compound, space group, case, method, remark, result
underdense amorphous InGaZnO4 of density 4.75 g/cm³, -, "O atom (bonded to 1 In, 1 Ga and 1 Zn at 1.81 to 2.10 Å), defect-free, quenched sample 3", LAK on r2SCAN geometries, such values missed their lab check; a learned potential made the glass, ¹⁷O C_Q 4.05 MHz
Al, Fm-3m, "freestanding (111) thin film (t = 1.15 nm), 5 atomic layers, with 7.3 H atoms/nm² adsorbed in an ordered layer on the top face, 300 K, current along [1-21]", PBEsol on rescaled r2SCAN geometries, not checked against measurements, G_ball/W 15.7 G₀/nm; ballistic conductance normalised to cross-sectional area 1.05 ×10¹⁵ S/m²; specific ballistic conductance (G/A) divided by its bulk value 0.700; σ/σ_bulk in the constant relaxation time approximation with τ = τ_bulk 0.453; ballistic conductance relative to the clean film along the same crystal direction 0.742
β-Si3N4(0001) surface with 6.0 NH2 groups and 6.0 NH groups per nm², -, "etch step (*N)2(*NH)SiCl + H2O(g) → (*N)2SiCl(OH)···*NH2 (H2O adding across the Si-N back bond (to *NH)), 1.50 nm² cell", HSE06-D3(BJ)//r2SCAN+rVV10, -, "theoretical band gap of the thin slab before the reaction step, including surface states 4.36 eV; vacuum-aligned HOMO level of the starting slab -5.13 eV; E_LUMO − E_vac of the slab before reaction -0.77 eV; theoretical E_gap (thin slab, incl. surface states, TS) 4.56 eV"
H loss from SiHBr3* to give SiBr3* and H* on the Si-terminated (210) facet of TiSi (axis convention b < c < a), -, -, harmonic transition-state theory on optB88-vdW//rev-vdW-DF2, the same calculation in rev-vdW-DF2 missed its lab check on barriers; it probably has a faster way to split, log10 kf(200 °C) in s⁻¹ 12.7; log10 kf(300 °C) in s⁻¹ 12.7; log10 kf(400 °C) in s⁻¹ 12.7; base-10 logarithm of the per-site reverse rate constant in s⁻¹ at 300 °C and unit coverages 8.7; log10 of the reaction probability per gas-surface collision at 300 °C 0.0
aqueous-phase complex formation equilibrium [Y(H2O)8]³⁺ + H2PO4⁻ ⇄ [Y(H2PO4)(H2O)7]²⁺ + H2O, -, "ligand, in any protonation state: phosphate", PBE0-D3(BJ)/SMD//B3LYP-D4 with no outer waters, the same calculation in ωB97M-V/SMD missed its lab check; the method's mean absolute error on like measurements is 8.8 log units, log10 of the complex formation constant at 25 °C 6.2
monoclinic Ga2O3, -, "defect pair of the H interstitial and Ge incorporated on the Ga sublattice, charge 0, at a 4-fold site of Ga, C1 symmetry", RPBE at r2SCAN's lattice, -, hydrogen–germanium bond distance in the defect center 1.577 Å
restructured amorphous SiO2 surface bearing OH groups following uptake of 2.8 HCl per nm², -, 1.45 nm² cell, rev-vdW-DF2//r2SCAN+rVV10, "a rebuilt layer, which a real surface needn't reach; one patch of a glass that a learned potential made", "vacuum potential energy step change from the unmodified surface, relative to the deep-slab potential 0.70 eV"
OH-terminated amorphous Ta2O5 (4.7 OH nm⁻²), -, "full inhibitor layer of acetic acid (bound by AcOH + OH* → C2H3O2* + H2O), 1.27 nm² cell, 3.9 molecules per nm²", rev-vdW-DF2//r2SCAN+rVV10, r2SCAN+rVV10 missed its lab check on layers' densities and losses; one patch of a glass that a learned potential made; the slab has a lower form, mean ΔE_rxn per molecule -0.24 eV; reaction energy for reinstating the most weakly bound molecule in the layer -0.02 eV
gas-phase reaction MoF5(OH) → MoF5 + OH, -, -, ωB97M-V//PBE0-D3(BJ), not checked against measurements, "bond dissociation enthalpy at 298 K 262.0 kJ mol⁻¹; free energy change ΔG for the reaction at 298 K, 1 bar 213 kJ mol⁻¹; free energy change ΔG for the reaction at 500 K, 1 bar 181 kJ mol⁻¹; free energy change ΔG for the reaction at 700 K, 1 bar 149 kJ mol⁻¹"
Si-terminated fluorite CoSi2(111) / 4 atomic planes of bcc Mo(110) / Si-terminated fluorite CoSi2(111) junction, -, "listed from the bottom up, matched at 8:15:8 surface cells, strained by up to 3%, each crystal's close-packed rows turned from the last one's by 5° then 5°, the two leads aligned", r²SCAN, an idealized interface, interlayer spacing (between the lower CoSi2 and the Mo) 2.06 Å; minimum Si–Mo separation between the underlying CoSi2 and the Mo film 2.38 Å; minimum Co–Mo separation between the underlying CoSi2 and the Mo film 2.73 Å
dissociation of adsorbed Al(CH3)2ClF into adsorbed Al(CH3)2Cl and an adsorbed F atom on Al-terminated γ-TiAl(110), -, -, rev-vdW-DF2, -, "breaking Al-F bond distance at the TS 2.48 Å; imaginary frequency of the transition state (magnitude, rigid slab) 168 cm-1; net QTAIM charge on the adsorbate in the transition state -1.14 e; zero-point energy correction to the forward activation energy -0.04 eV"
CHCHCCH(ads) on Ru(10-11), -, -, optB88-vdW//rev-vdW-DF2, the same calculation in rev-vdW-DF2 missed its lab check, formation energy relative to CH4(g) and H2(g) 3.09 eV
splitting of chemisorbed SiClN(CH3)2 into adsorbed SiN(CH3)2 and a chlorine adatom on Si-terminated TaSi2(10-12), -, -, rev-vdW-DF2, not checked against measurements, "reaction energy relative to isolated adsorbed species, without coadsorbate interactions -0.10 eV"
B4 ZnO, -, "N interstitial, charge +2, spin 1/2, about Cs symmetry, nucleus: Zn with 3 O at 1.89 to 1.96 Å and 1 N at 1.97 Å, 1.97 Å from the atom with the most spin", r2SCAN on HSE06 geometries, this charge is never the stable one, CQ(⁶⁷Zn) 27.1 MHz; spin-up minus spin-down electron count in the atom's Voronoi cell 0.001 electrons
bare tungsten(110), -, "reaction HfCp(NMe2)3 → Hf(C5H5)(NMe2)2* + NMe2* (HfCp(NMe2)3 = (cyclopentadienyl)tris(dimethylamido)hafnium) at a full inhibitor layer of trimethoxy(phenyl)silane (bound by SiPh(OMe)3 → SiC9H13O3* + ½ H2; 1.3 per nm²), 1.48 nm² cell", r2SCAN+rVV10, "not checked against measurements; from a constrained structure, not a true saddle", "transition-state energy relative to the separated reactants 2.42 eV; transition-state energy relative to the adsorbed state 3.60 eV; change in transition-state energy on inhibition, inhibited minus uninhibited, most favourable site on each surface 5.39 eV"
amorphous indium-zinc oxide (1:1 In:Zn), -, "O atom (bonded to 3 In and 1 Zn; 3.52 Å from the defect) at an O vacancy (charge +2; the missing O was bonded to 4 In; nearest metals In at 2.1 Å, In at 2.3 Å, In at 2.6 Å, In at 2.7 Å and Zn at 3.0 Å)", r²SCAN, "not checked against measurements; a learned potential made the glass; includes a lasting rearrangement of the glass; without the cell's charged background, about 0.2 eV higher per unit of positive charge; with the core hole its sign may differ", initial-state O 1s binding energy relative to the average for oxygen in the defect-free film 0.09 eV; initial-state ΔBE(O 1s) vs. the same atom without the defect -0.20 eV
Si, Fd-3m, "Mg dopant on the Si lattice site at the positive (interstitial) Frank partial, Burgers vector 1/3⟨111⟩, line along ⟨110⟩, fault plane (111), core structure: 5/7 ring, with every atom fourfold, one defect per 15.4 Å of line", HSE06 on r2SCAN geometries, the same calculation in r2SCAN missed its lab check, "segregation energy from the bulk (charge state -1) to the dislocation core (charge state 0), Fermi level at mid-gap, sign chosen so that positive means attraction 2.72 eV; Eb to the dislocation (q = 0, Eb > 0 attractive) 2.85 eV"
gaseous GeCl4(py), -, name: tetrachloro(pyridine)germanium, ωB97M-V//ωB97X-D3(BJ), DFT may falsely share the charge between the ion's pieces, E⁺(R_cation) − E⁺(R_neutral) for a cation made of weakly interacting fragments -1.28 eV
gas-phase ion-pair formation e⁻ + ZnMe(CH2SiMe3) → Zn(CH2SiMe3)⁺ + CH3⁻ + e⁻, -, -, ωB97M-V//ωB97X-D3(BJ), not checked against measurements, thermochemical threshold Eth(0 K) 10.02 eV
fcc Cu/fcc Rh (110) interface, -, "listed from the bottom up, matched at 9:8 surface cells, strained by up to 0.1%, each crystal's close-packed rows turned from the last one's by 19°", r2SCAN + Landauer transport, this method missed its lab check; an idealized interface; it has moments that may be an artifact, resistance–area product (RA) 0.660 fΩ m²; mean electron reflectance for upward incidence from the lower Cu 34.6 %; mean electron reflection probability for incidence from the upper Rh 67.0 %; area-normalized Landauer conductance 0.7691 ×10¹⁵ S/m²
the gas-phase dissociation IrFCl2⁺ → IrCl2 + F⁺, -, -, ωB97M-V//ωB97X-D3(BJ), not checked against measurements; a ground state's spin is unsure, fragmentation energy at 0 K 10.62 eV
CuAl, C2/m, "jump of one host Cu atom into a neighboring Cu vacancy, 2.54 Å jump with fractional vector 0.26, 0, 0.24, from the 2a Cu site to the 4i Cu site whose nearest neighbor is Al at 2.38 Å, cell with β = 125°", r2SCAN + a wind-force scattering model, this method missed its lab check, "wind effective valence times resistivity, K, with the current parallel to the atomic jump (negative sign for a wind force along the electron flow) -92 μΩ-cm"
clean RuAl(110), -, "O atom (in O3Ru; bonded to Ru, and to Al and Ru of the surface) of reacted RuO4 (split into O2Ru (on Al and Ru) and 2 × O (on Al and Ru)), coverage 1.00 per nm²", r2SCAN on r2SCAN+rVV10 geometries, other products may be lower, "Bader charge on O in the ground state -1.18 e; final-state partial charge on O from Bader analysis, including the charge of the core hole -0.80 e; number of electrons gained by the adsorbate on core-hole formation from Bader analysis, which overestimates the charge transfer 0.69"
dipolar dissociation (DD) channel e⁻ + SeCl(NH2) → [NH2]⁻ + [SeCl]⁺ + e⁻ (gas phase), -, -, B2GP-PLYP-D3(BJ)//ωB97X-D3(BJ), not checked against measurements, thermochemical threshold Eth(0 K) 11.17 eV